Simulation summary

| formula | symmetry | case | functional | remark | result |
|---|---|---|---|---|---|
| GaAlBi2(11-20) | #160 | 9.0 Å thick layer | PBEsol | - | conduction band minimum below the vacuum level 3.85 eV |
| KGeF2I | P21/m | - | PBEsol | - | arithmetic mean of the Voigt and Reuss shear moduli 5.17 GPa; E_VRH 13.44 GPa; ω_max(Γ) of the simulation cell 520.6 cm-1; longitudinal wave velocity of the polycrystalline aggregate 2.316 km s⁻¹ |
| GdTe2 | #129 | - | r2SCAN | - | computed bandgap energy 0.00 eV |
| Ta2WMoO11 | R3m | - | r²SCAN+rVV10 | - | cell parameter a 5.642 Å; length of lattice vector c 24.95 Å |
| Bi2GeO5 | #36 | - | r2SCAN | - | formation energy from the elements -1.56 eV/atom |
| RhBi4 | #125 | - | PBEsol | - | single-crystal elastic constant C33 81.34 GPa; single-crystal elastic constant C44 8.22 GPa; Hill-averaged Poisson ratio 0.374; longitudinal wave velocity of the polycrystalline aggregate 2.845 km s⁻¹; polycrystalline transverse sound velocity 1.276 km s⁻¹; elastic-constant Debye temperature T_D 143.7 K |
| PdNi | - | (11-20)-oriented film, ~8 Å thick, outermost Pd replaced by Pt | PBEsol | - | computed bandgap energy 0.00 eV |
| Sc2TiNi9 | P4/mmm | - | PBEsol | - | density of electronic states g(E) within roughly 0.4 eV on either side of the Fermi level 0.898 states/eV per atom |
| InAl3P2As2 | #1 | neutral antisite P on the Al sublattice (P_Al) (site 3 of 3), relative to the pure elements, supercell of 32 atoms | SevenNet-l3i5 (machine-learned potential) | - | E_form 2.33 eV |
| epsilon-Ti2N(101) | #136 | 10.2 Å thick layer | N12 | - | density of electronic states g(E) within roughly 0.2 eV on either side of the Fermi level 0.995 states/eV per atom |
| Au3Sn2Sb(100) | #15 | 10.2 Å thick layer | HSE06 | - | computed bandgap energy 0.00 eV |
| BaTeSe | #44 | neutral antisite Se on the Te sublattice (Se_Te) (4-fold site), cell size N_atoms = 36 | TM | - | density of electronic states g(E) within roughly 0.4 eV on either side of the Fermi level 0.182 states/eV per atom |
| GeSi7 | #115 | Sn dopant on a Ge site (Sn_Ge), on 1 of 4 sublattice sites | PET-MAD-S 1.6 (machine-learned potential) | - | substitution energy E_sub 0.65 eV |
| PtZn7 | #225 | Ni dopant on a Pt site (Ni_Pt), on 1 of 4 sublattice sites | HSE06 | - | density of electronic states g(E) within roughly 0.4 eV on either side of the Fermi level 0.203 states/eV per atom |
| CuIrS2(11-20) | #166 | 7.1 Å thick layer | r2SCAN | - | computed bandgap energy 0.48 eV |
| Mg2Al2S3Te2 | #164 | - | r²SCAN+D3(BJ) | - | conduction-band effective mass 0.34 m0 |
| Mg4In3Ga2(110) | #12 | 8.0 Å thick layer | r2SCAN | - | average nearest-neighbor distance 2.832 Å; film thickness (nucleus to nucleus) 6.921 Å; smallest interatomic separation 2.742 Å |
| MoVTe4 | Cm | sheet, 3 layers | rVV10 | doubtful | WF 4.93 eV |
| Rb2MnHgCl6 | #148 | - | TASK | not the ground state | largest single-site spin moment (m_max) 4.597 Bohr magnetons |
| CaMg5Sc4 | P4/mmm | neutral Sc vacancy (next to 8 Mg and 6 Sc), 40-atom cell, from the pure elements | PET-MAD-S 1.6 (machine-learned potential) | - | E_form 1.38 eV |
| BeCu2SiTe4 | #121 | - | optB88-vdW | doubtful: it includes the strain energy of another functional's geometry | formation energy from the elements -0.12 eV/atom |
| MgPd2Cu | #123 | neutral vacant Mg site (Va_Mg), cell size N_atoms = 32 | r2SCAN | - | average outward breathing displacement of the defect's nearest neighbours -0.045 Å; largest atomic shift in the host crystal 0.084 Å |
| Nb4CuGaC2(11-20) | #187 | 7.8 Å thick layer | HSE12s | - | density of electronic states g(E) within roughly 0.2 eV on either side of the Fermi level 0.432 states/eV per atom |
| SrCuAs | - | (11-20)-oriented film, with a thickness of about 8 Å, orientation given in the ordered crystal's own axes | r2SCAN | - | conduction band minimum below the vacuum level 2.80 eV |